{"formula": "monoclinic ZrO2", "sg": "P21/c", "case": "Ca on Zr's site next to Si on Zr's site, in its lowest form at each charge", "xc": "DD-r2SCAN", "remark": "not checked against measurements", "lowest diagonal component of the elastic dipole tensor in its principal axes, for charge state -2 and a Fermi level at the valence band edge (positive if it swells the crystal) [eV]": -6.8, "intermediate principal value of the force dipole tensor (elastic dipole, positive for dilation of the crystal) in the -2 charge state, EF at the valence band top [eV]": 11.8, "largest elastic dipole eigenvalue at charge -2, Fermi energy at the valence-band maximum (positive if the lattice expands) [eV]": 20.4}
{"formula": "C", "sg": "Fd-3m", "case": "Al on C's site next to Si on C's site, in its lowest form at each charge", "xc": "DFT-HSE06", "remark": "the pair may not be bound", "P_min (q = 0), lowest principal value of the elastic dipole tensor Pij (P > 0 for expansion) [eV]": 30.1, "intermediate eigenvalue of the elastic dipole tensor in charge state 0 (positive for lattice expansion) [eV]": 62.5, "largest eigenvalue of the defect force-dipole tensor at charge 0 (positive when the defect expands the lattice) [eV]": 62.5}